NiSi2 (Fm-3m), randomly placed Co atoms on Ni sites, 12.1 per 100 lattice sites, or 36% of the Ni sites by DFT (PBEsol) → typical nearest-neighbour Co–Co separation 3.77 Å, typical dNN(Co→Ni) 3.76 Å, typical dNN(Co→Si) 2.28 Å, typical nearest-neighbour Ni–Ni separation 3.75 Å, typical dNN(Ni→Si) 2.30 Å, typical nearest-neighbour Si–Si separation 2.64 Å